Simulation summary

a-HfO2 (6.7 OH/nm²), Hf(NO3)4 adsorbed on a full inhibitor layer of aniline (bound by aniline + OH* → C6H6N* + H2O; 4.2 per nm²), A = 1.19 nm² per cell by HSE06-D3(BJ)//r2SCAN+rVV10 (remark: not checked against measurements; one patch of a glass that a learned potential made) => ΔE_ads for the molecularly adsorbed state (negative = stable) -0.52 eV